Computed values

## tetragonal perovskite barium metatitanate, As on the O site (As_O), site 1b, first coordination shell 2 × Ti, average site–Ti distance 2.05 Å
DD-RSH-CAM results
remark: the perfect host is probably unstable at 0 K
dNN(As–Ti) at q = -1: 2.25 Å
Δr(As) from the lattice site, q = -1: 0.12 Å

## lead zirconate titanate 50/50 (Pb₂ZrTiO₆) (space group R3m), As at an interstitial site (Asᵢ)
DD-RSH-CAM results
remark: the guest may have taken a host atom's site
dNN(As–Ti) at q = -3: 2.47 Å